{"formula": "tetragonal Nb6WPd", "sg": "I4/mmm, no. 139", "xc": "HISS", "bulk modulus [GPa]": 214}
{"formula": "orthorhombic CaLu3Se4", "sg": "Cmmm, no. 65", "xc": "DFT-LDA", "remark": "doubtful: it includes the strain energy of another functional's geometry", "E_f [eV atom⁻¹]": -1.77}
{"formula": "tetragonal ZrSnSi2O8", "sg": "I-4, no. 82", "case": "biaxially strained by +3% in the (001) plane, cell otherwise fixed", "xc": "MS-B86bl", "remark": "doubtful", "directionally averaged hole effective mass (harmonic mean) [m_0]": 1.643}
{"formula": "monoclinic MoAsP", "sg": "P2/c, no. 13", "xc": "PET-MAD-S 1.6 (machine-learned potential)", "bulk modulus [GPa]": 136}